Computed values

shorted metal-ferroelectric-metal structure of Pca2_1 HfO2(001) with V-terminated VN(111) as top and bottom electrodes, thickness: 8 cation planes, electrodes: VN (B1) strained to the film, model: abrupt single-domain, P reference: cubic fluorite
functional: spin-polarized r2SCAN+rVV10 on geometries relaxed without spin
remark: the same calculation in HSE06 missed its lab check
Φn (P pointing away from the interface): 1.48 eV
electron Schottky barrier height with polarization pointing toward the interface: 1.82 eV
hole Schottky barrier height with polarization pointing away from the interface: 3.51 eV
hole barrier height for polarization directed toward the interface: 3.18 eV

wurtzite-structure Al0.75Sc0.25N with 12.5% cation-site occupancy by silicon and 4.17% charge-compensating metal-site vacancies, fully relaxed, single Al28Sc12Si6N48 SQS, single domain
functional: PBEsol
remark: not checked against measurements
elastic stiffness constant C11: 292 GPa
elastic stiffness constant C12: 138 GPa
elastic stiffness constant C13: 113 GPa
elastic stiffness constant C33: 224 GPa
elastic stiffness constant C44: 97 GPa